According to r2SCAN, rhombohedral CaO8Sr2V2 [R-3m, #166] has a shear modulus of 34.9 GPa, a Young's modulus of 93.3 GPa, a Poisson's ratio ν of 0.34, a crystallographic density Dx of 4.14 g cm⁻³, a K of 90.6 GPa and a universal elastic anisotropy (AU) of 0.69. According to r2SCAN+U, orthorhombic Cu2O9Ra4Sc2 [Fmmm, #69] has a largest on-site spin moment (sphere-integrated) of 0.43 μB. According to r2SCAN+rVV10 shifted to the HSE06 gap, monoclinic C15H15BF4N2 [P2_1, #4] has a lowest photon energy with direct absorption coefficient α_dir ≥ 1 μm⁻¹ of 3.88 eV, a calculated absorption onset relative to the band gap of 0.17 eV, a lowest photon energy with direct absorption coefficient α_dir ≥ 10 μm⁻¹ of 3.90 eV, an α at 589 nm (direct transitions only) of 0.00 per μm and a theoretical maximum power conversion efficiency of a 0.5 μm thick solar cell from direct absorption of 0.1 %. According to r2SCAN, tetragonal Al4Ga2LaPt [P4/mmm, #123] has a ⟨q_Bader⟩(La) of 1.42 e, a ⟨q_Bader⟩(Pt) of -4.46 e, a ⟨q_Bader⟩(Ga) of -1.78 e and a ⟨q_Bader⟩(Al) of 1.65 e.